Calculated properties

- tetragonal Y4RuNi3 (P4/mmm, no. 123): PBEsol elastic constant C33 160.8 GPa, elastic constant C44 37.48 GPa, Poisson's ratio (Hill average) 0.312, longitudinal speed of sound in a polycrystal 4.716 km/s, transverse speed of sound in a polycrystal 2.463 km/s, elastic Debye temperature 309.4 K
- tetragonal Hf2WB2 (P4/mbm, no. 127): PET-MAD-S 1.6 (machine-learned potential) (remark: without LO-TO splitting) highest zone-center phonon frequency 583 cm⁻¹